orthorhombic La5Ge6 (No. 65) | r2SCAN meta-GGA | log moment slope with log volume: -3.15 | hydrostatic bulk modulus: 67.4 GPa